DFT results

gaseous [(NbF5)2]⁻, doublet, anion of: niobium pentafluoride dimer by ωB97X-D3(BJ) => least positive Hirshfeld spin population of any fluorine atom 0.00, most positive spin population of an individual fluorine atom from Hirshfeld analysis 0.07
gaseous TiHF3⁺, doublet, rearranged, cation of: trifluorohydridotitanium by ωB97X-D3(BJ) => least positive Hirshfeld spin population of any fluorine atom 0.00, most positive spin population of an individual fluorine atom from Hirshfeld analysis 0.02